DFT results

r²SCAN+rVV10 with HSE06 band edges predicts that P4/nmm SnO(001) on Imma Zn2SnO4(001) [spinel (100)] has a valence offset (film less substrate) of 1.89 eV and a conduction offset (film less substrate) of -0.69 eV. r²SCAN+rVV10 gives F-43m AlP(110)/F-43m CuBr(110) (remark: not checked against measurements) a valence offset (film less substrate) of -0.88 eV and a conduction offset (film less substrate) of 0.14 eV. r²SCAN+rVV10 with dielectric-dependent hybrid r²SCAN band edges gives P-4m2 InGaAs2(112) [zincblende (110)]/I-42d ZnGeAs2(110), fit 2 (remark: not checked against measurements) a valence offset (film less substrate) of 0.00 eV and a conduction offset (film less substrate) of -0.39 eV. r²SCAN+rVV10 with HSE06 band edges predicts that I4mm BaSrTi2O6(100) [perovskite (110)] on F-43m BeTe(110) has a valence offset (film less substrate) of -3.50 eV and a conduction offset (film less substrate) of -2.58 eV. r²SCAN+rVV10 with dielectric-dependent hybrid r²SCAN band edges gives I-42d AgAlSe2(110)/I-42d AgGaSe2(110), fit 2 (remark: not checked against measurements) a valence offset (film less substrate) of -0.41 eV and a conduction offset (film less substrate) of 0.77 eV. r²SCAN+rVV10 with HSE06 band edges gives P63/mmc AgCoO2(0001)/R3m MoS2(0001) a valence offset (film less substrate) of -0.32 eV and a conduction offset (film less substrate) of 1.07 eV. r²SCAN+rVV10 with dielectric-dependent hybrid r²SCAN band edges gives F-43m GaAs(100)/F-43m ZnSe(100), fit 2 a valence offset (film less substrate) of 0.76 eV. Experimentally, the interface of GaAs with ZnSe has a valence band offset of 1 eV (GaAs's edge is the higher, approximate value). r²SCAN+rVV10 with HSE06 band edges predicts that P-4m2 Si3Ge(112) [diamond structure (110)]/F-43m GaN(110) has a valence offset (film less substrate) of 2.13 eV and a conduction offset (film less substrate) of -0.04 eV. r²SCAN+rVV10 with HSE06 band edges predicts that R-3m SrZrN2(10-14)/P63mc MgTe(11-20) has a valence offset (film less substrate) of 1.19 eV and a conduction offset (film less substrate) of -0.77 eV. r²SCAN+rVV10 gives F-43m BeTe(100)/I-42d ZnSiAs2(100), fit 4 (remark: not checked against measurements) a valence offset (film less substrate) of 0.26 eV and a conduction offset (film less substrate) of 0.97 eV. r²SCAN+rVV10 with HSE06 band edges gives P-4m2 InGaP2(112) [zincblende (110)]/P-4m2 CdZnTe2(100) [zincblende (110)] a valence offset (film less substrate) of -0.13 eV and a conduction offset (film less substrate) of 0.12 eV. r²SCAN+rVV10 gives F-43m CuI(110)/F-43m GaSb(110) (remark: not checked against measurements) a valence offset (film less substrate) of -0.23 eV and a conduction offset (film less substrate) of 1.01 eV. r²SCAN+rVV10 with HSE06 band edges gives Imma MgB7(001)/R-3m Ca2Pt3O8(0001) a valence offset (film less substrate) of 0.47 eV and a conduction offset (film less substrate) of -0.33 eV. DFT-HSE06 predicts that I-42d AgGaS2(110)/I-42d AgAlS2(110), fit 3 (remark: this method missed its lab check) has a valence offset (film less substrate) of 0.28 eV and a conduction offset (film less substrate) of -0.63 eV. r²SCAN+rVV10 with HSE06 band edges predicts that Pbcn MgTe2O5(001)/P42/nmc ZrO2(001) has a valence offset (film less substrate) of 2.06 eV and a conduction offset (film less substrate) of -0.36 eV. r²SCAN+rVV10 with HSE06 band edges gives F-43m BP(110) on F-43m GaN(110) a valence offset (film less substrate) of 2.02 eV and a conduction offset (film less substrate) of 0.96 eV. r²SCAN+rVV10 with HSE06 band edges predicts that P4/nmm BaHCl(001)/F-43m AlSb(100) has a valence offset (film less substrate) of -2.46 eV and a conduction offset (film less substrate) of 0.41 eV. DFT-HSE06 predicts that F-43m InSb(100)/P-4m2 HgCdTe2(001) [zincblende (100)] (remark: not checked against measurements) has a valence offset (film less substrate) of 0.26 eV and a conduction offset (film less substrate) of -0.11 eV. r²SCAN+rVV10 with HSE06 band edges predicts that I-42d SiO2(100) on Cmcm CaPtO3(010) has a valence offset (film less substrate) of -0.82 eV and a conduction offset (film less substrate) of 3.90 eV. r²SCAN+rVV10 with HSE06 band edges predicts that F-43m AlP(110)/I-42d CuGaS2(110), fit 4 (remark: this method missed its lab check) has a valence offset (film less substrate) of -0.09 eV and a conduction offset (film less substrate) of 0.00 eV. r²SCAN+rVV10 with HSE06 band edges predicts that I41/amd TbAsO4(100)/R-3m KPrS2(0001) (remark: 4f levels left out) has a valence offset (film less substrate) of -5.33 eV and a conduction offset (film less substrate) of -2.40 eV. r²SCAN+rVV10 with HSE06 band edges predicts that Fd-3m MgSc2S4(100)/P2/c YTaO4(001) has a valence offset (film less substrate) of 2.55 eV and a conduction offset (film less substrate) of -0.47 eV. DFT-HSE06 predicts that I-42d ZnGeAs2(101) on I-42d MgSiAs2(101), fit 2 (remark: not checked against measurements) has a valence offset (film less substrate) of 0.62 eV and a conduction offset (film less substrate) of -0.08 eV. r²SCAN+rVV10 with HSE06 band edges predicts that C2/m Ga4GeO8(001)/F-43m AlSb(110) has a valence offset (film less substrate) of -3.31 eV and a conduction offset (film less substrate) of -0.61 eV. r²SCAN+rVV10 with HSE06 band edges predicts that R-3 NiTiO3(0001)/P-3m1 SrMg2As2(0001) has a valence offset (film less substrate) of -2.71 eV and a conduction offset (film less substrate) of -0.41 eV. r²SCAN+rVV10 with dielectric-dependent hybrid r²SCAN band edges predicts that I-42d AgInSe2(103)/I-42d AgAlSe2(103) (remark: not checked against measurements) has a valence offset (film less substrate) of 0.47 eV and a conduction offset (film less substrate) of -1.27 eV. r²SCAN+rVV10 with HSE06 band edges predicts that R-3m GeSb2Te4(0001) on Fd-3m Si(111) has a valence offset (film less substrate) of 0.55 eV. r²SCAN+rVV10 with HSE06 band edges predicts that Cmc21 Zn2PN3(100)/P-31m SrSb2O6(10-11) has a valence offset (film less substrate) of 2.64 eV and a conduction offset (film less substrate) of 1.99 eV. r²SCAN+rVV10 with HSE06 band edges predicts that I-42m Zr3GeO8(001) on C2/c BiVO4(010) has a valence offset (film less substrate) of -0.91 eV and a conduction offset (film less substrate) of 1.67 eV. r²SCAN+rVV10 with HSE06 band edges predicts that Fm-3m PbS(100)/I4/mmm Sr2TiO4(001) has a valence offset (film less substrate) of 1.96 eV. r²SCAN+rVV10 with HSE06 band edges predicts that I-42d MgGeAs2(100)/I-42d MgSiAs2(100), fit 3 (remark: not checked against measurements) has a valence offset (film less substrate) of 0.23 eV and a conduction offset (film less substrate) of -0.02 eV. r²SCAN+rVV10 with HSE06 band edges gives I-42d SiO2(100)/Pnma ScAlO3(100) a valence offset (film less substrate) of -1.93 eV and a conduction offset (film less substrate) of -0.63 eV.